Crystal & Space group & Method & Elastic shear modulus [GPa] & Young's modulus (Y) [GPa] \\
\hline
yttrium palladium silicide (Y$_{3}$PdSi$_{3}$) & C2/m & r²SCAN & 66 & 162 \\